When the reaction Ru(dmbd)(CO)2* + H2 → Ru(dmbd)(CO)(H2)* + CO on amorphous HfO₂ surface with OH groups at a density of 6.7 nm⁻², following the adsorption step Ru(DMBD)(CO)₃ → Ru(DMBD)(CO)₂* + CO (1.19 nm² periodic slab, gas held at 10 Pa) is calculated with transition-state theory on r2SCAN+rVV10 (remark: not checked against measurements; one patch of a glass that a learned potential made; the ligand could probably leave far faster unaided; the precursor's own reaction is doubtful; with estimated vibrations), the log10 of the frequency factor for reaction of the adsorbed molecule in s⁻¹ at 250 °C is 13.1 and the log10 k_fwd (k_fwd in s⁻¹, adsorbed reactant) at 250 °C is -5.0. We ran transition-state theory on r2SCAN+rVV10 on the reaction [C4H9S]* + MoCl5 → Cl* + [C4H9S]MoCl4* at a full inhibitor layer of butanethiol (bound by BuSH → C4H9S* + ½ H2; 5.6 per nm²) on bare TiN(100) (1.78 nm² cell, gas at 10 Pa) (remark: not checked against measurements; from a constrained structure, not a true saddle; the adsorbed precursor is ionized, so this holds only at about one per cell; the reference layer relaxed to a lower form; the top may be a constrained point on the way into the layer; the top of the way in, as none of the reaction's own was located; with estimated vibrations) and found that its log10 of the frequency factor for reaction of the adsorbed molecule in s⁻¹ at 400 °C is 10.8. When the reaction Hf(NMe2)4 → C8H23HfN4* + H* (by C-H scission, on the surface's metal atoms; Hf(NMe2)4 = tetrakis(dimethylamido)hafnium) at a full inhibitor layer of (dimethylamino)trimethylsilane (bound by SiMe3(NMe2) → SiC3H9* + C2H6N*; 1.2 per nm²) on W(110), with half a layer of O in threefold hollows (2×1) (1.70 nm² cell, gas at 10 Pa) is calculated with transition-state theory on r2SCAN+rVV10 (remark: not checked against measurements; with estimated vibrations), the log10 of the frequency factor for reaction of the adsorbed molecule in s⁻¹ at 250 °C is 8.1. We ran transition-state theory on r2SCAN+rVV10 on the reaction Ir(acac)3 → Ir(acac)2* + acac* (Ir(acac)3 = tris(acetylacetonato)iridium) on clean Ru(0001) (1.57 nm² periodic slab, gas held at 10 Pa) (remark: this method missed its lab check on sticking probabilities; crowded by its periodic images; the adsorbed molecule has a nearly broken bond; with estimated vibrations) and found that its log10 of the frequency factor for reaction of the adsorbed molecule in s⁻¹ at 250 °C is 13.6 and its log10 k_fwd (k_fwd in s⁻¹, adsorbed reactant) at 250 °C is -0.5. When the reaction HfCl4 → HfCl3* + Cl* at a full inhibitor layer of isopropanol (bound by iPrOH → C3H7O* + ½ H2; 3.4 per nm²) on clean Cu(111) (1.48 nm² periodic slab, gas held at 10 Pa) is calculated with transition-state theory on r2SCAN+rVV10 (remark: not checked against measurements; from a constrained structure, not a true saddle; includes a rearrangement of the surface; the inhibitors move aside, over an unknown barrier; the top may be a constrained point on the way into the layer; with estimated vibrations), the log10 of the frequency factor for reaction of the adsorbed molecule in s⁻¹ at 250 °C is 13.1 and the log10 k_fwd (k_fwd in s⁻¹, adsorbed reactant) at 250 °C is 11.0. We ran transition-state theory on r2SCAN+rVV10 on the reaction Hf(NMe2)4 → Hf(NMe2)3* + NMe2* (Hf(NMe2)4 = tetrakis(dimethylamido)hafnium) at a full inhibitor layer of aniline (bound by aniline → C6H6N* + H*; 2.7 per nm²) on bare NiSi(010) surface, indexed in Pnma with b as the shortest axis (1.13 nm² periodic slab, gas held at 10 Pa) (remark: not checked against measurements; from a constrained structure, not a true saddle; the slab has a lower form; with estimated vibrations) and found that its log10 of the frequency factor for reaction of the adsorbed molecule in s⁻¹ at 250 °C is 8.2 and its log10 k_fwd (k_fwd in s⁻¹, adsorbed reactant) at 250 °C is -18.4. When the reaction Hf(NMe2)4 → HfC6H18N3* + C2H6N* (Hf(NMe2)4 = tetrakis(dimethylamido)hafnium) at a full inhibitor layer of butanethiol (bound by BuSH → C4H9S* + ½ H2; 5.0 per nm²) on Mo(110), with half a layer of O in threefold hollows (2×1) (1.82 nm² cell, gas at 10 Pa) is calculated with transition-state theory on r2SCAN+rVV10 (remark: not checked against measurements; from a constrained structure, not a true saddle; the inhibitors move aside, over an unknown barrier; with estimated vibrations), the log10 of the frequency factor for reaction of the adsorbed molecule in s⁻¹ at 250 °C is 7.8 and the log10 k_fwd (k_fwd in s⁻¹, adsorbed reactant) at 250 °C is -50.6. When the reaction [C4H12NSi]* + RuCpEt(CO)2 → [C4H12NSi]Ru(C5H5)Et(CO)* + CO (RuCpEt(CO)2 = dicarbonyl(cyclopentadienyl)(ethyl)ruthenium) at a full inhibitor layer of bis(dimethylamino)dimethylsilane (bound by SiMe2(NMe2)2 + H* → SiC4H12N* + C2H7N; 2.1 per nm²), less one molecule per cell, on amorphous SiO2 with 4.1 OH per nm² (1.45 nm² cell, gas at 10 Pa) is calculated with transition-state theory on r2SCAN+rVV10 (remark: not checked against measurements; an unconfirmed saddle; one patch of a glass that a learned potential made; the reference layer relaxed to a lower form; the slab has a lower form; with estimated vibrations), the log10 of the frequency factor for reaction of the adsorbed molecule in s⁻¹ at 250 °C is 12.8 and the log10 k_fwd (k_fwd in s⁻¹, adsorbed reactant) at 250 °C is -11.7.